Simulation summary

Within r2SCAN meta-GGA, cubic V6IrPd in Pm-3 is found to have a real dielectric function ε1(633 nm) of -12 and an absorptive part ε2 of the complex permittivity for 633 nm light of 37.